formula, symmetry, functional, r2SCAN-calculated ε_inf
monoclinic Mg3TeSe2, No. 9, r2SCAN meta-GGA, 4.55